Calculated properties

Q: What does DD-PBE0 give for the N_O defect in melt-quenched amorphous InGaZnO<sub>4</sub> (quench rate: 3 K/ps) (remark: a learned potential made the glass; not checked against measurements, and a related check on crystals missed)?
A: The σ(ΔE<sub>rxn</sub>) over sites for filling V_O from ½N<sub>2</sub> (q = 0 → -1, E<sub>F</sub> = E<sub>C</sub>) is 0.51 eV and the σ(ΔE<sub>rxn</sub>) over sites for filling V_O from ½N<sub>2</sub> (q = +2 → -1, E<sub>F</sub> = E<sub>C</sub>) is 1.10 eV.